First-principles data

| compound | space group | theory | r²SCAN bandgap excluding SOC [eV] |
|---|---|---|---|
| Ba3B2N4 | P212121 | r2SCAN | 2.88 |